Q: What does PBEsol give for a P-on-Ge substitution (site 1 of 6) in SnGe₃Si in Cm, No. 8 (1 in 18) (remark: doubtful)?
A: The substitution energy is 0.35 eV.

Q: What does PBEsol give for WPt₄ in C2/m, No. 12?
A: The density of states within about 0.4 eV of the Fermi level is 0.829 states/eV per atom.

Q: What does PET-OMat-S (machine-learned potential) give for a neutral Ge-on-Si antisite (site 4 of 4) in SnSi₇Ge₈ in P4̄2m, No. 111 (32-atom cell, from the pure elements)?
A: The defect formation energy is -0.01 eV.

Task: estimate the LDA result for the (100) surface of In3Al2Sb5 in Imm2 (9.0 Å film) (remark: doubtful: it includes the strain energy of another functional's geometry).
Answer: surface energy 0.58 J/m2

Task: estimate the PBEsol result for K₂SrZn₂S₄ in C2/m, No. 12 (remark: without LO-TO splitting).
Answer: top optical phonon 324 cm-1

Q: What does r2SCAN give for a neutral missing Ti atom (site 3 of 3) in MgTi₅ in P6̄m2, No. 187 (24-atom cell)?
A: The largest shift of a host atom is 1.485 Å.

Q: What does rev-vdW-DF2 give for a sheet of Pd₂Te₂SeS in P3m1, No. 156 (3 layers)?
A: The density of states within about 0.2 eV of the Fermi level is 0.406 states/eV per atom.

Q: What does PBEsol give for Pb₂TiSnO₆ in P4/mmm, No. 123?
A: The shear modulus (Hill average) is 90.95 GPa, the Young's modulus (Hill average) is 233.0 GPa, the elastic constant C11 is 301.7 GPa, the elastic constant C12 is 121.6 GPa, the elastic constant C13 is 113.3 GPa and the elastic constant C33 is 297.0 GPa.